LAK run on PbSi3 (P-4m2), Al substituting for Pb, 1 in 8 (remark: doubtful: it includes the strain energy of another functional's geometry) finished: energy of substitution = -0.8 eV